Calculated properties

compound	case	method	remark	binding energy per atom relative to free atoms (positive = bound) [eV]
Nb_3 on β-Si$_{3}$N$_{4}$(10-10) (4.5 NH$_{2}$ nm⁻² and 4.5 NH nm⁻²)	best structure from the search, no reaction with the substrate	PBEsol	the same calculation in r2SCAN+rVV10 missed its lab check; rests on an intact structure that is metastable against reacting with the surface; the program warned about an electronic state; the flat form isn't level	4.53